Simulation summary

According to DFT-r2SCAN, a C dangling bond (backed by three C, a C on a Si site of the top layer) with N in place of the C near the interface of SiO2 on the polar faces of 4H-SiC (model 4) (in the 4H-SiC, 1.1 Å away from interface 1 with SiO<sub>2</sub>, Si face (0001)) (remark: one site in one model; not checked against measurements) has a passivation reaction energy (negative if exothermic) exchanging atoms with N2 molecules and graphite (Fermi level at mid-gap of 4H-SiC) of 0.52 eV.